DFT results

We ran r2SCAN meta-GGA on a Ga atom (bonded to 4 O; 3.86 Å from the defect) at an O vacancy holding one H (charge -1; as H on metal; the missing O was bonded to 1 Ga and 2 Zn; nearest metals Ga at 1.8 Å, Zn at 2.1 Å, In at 2.5 Å, Zn at 3.0 Å and Zn at 3.4 Å) in amorphous InGaZnO4 (remark: not checked against measurements; a learned potential made the glass; metals trap two of the electrons, and in HSE06 such forms are almost never as stable as charge +1; includes a lasting rearrangement of the glass; without the cell's charged background, about 0.2 eV higher per unit of positive charge; with the core hole its sign may differ) and found that its initial-state Ga 1s core-level binding energy shift relative to the Ga average in the defect-free film is 0.08 eV and its initial-state contribution to the Ga 1s binding energy shift, referenced to the same atom with no defect present is 0.14 eV.